{"compound": "Rh3Cu6In2Sn", "space_group": "C2/m, no. 12", "method": "vdW-DF-cx", "remark": "doubtful: it includes the strain energy of another functional's geometry", "ΔE_mix vs. P4/mmm RhCu2In and P4/mmm RhCu2Sn [meV/atom]": -8.535}